BiSbSTe₂, sheet | r2SCAN meta-GGA (remark: doubtful) | IP 6.1 eV
rhombohedral SnSi₇ [R3, #146], (112̄0)-plane biaxial strain: -4.5% | DFT (PBEsol) | cell volume per atom 18 Å3/atom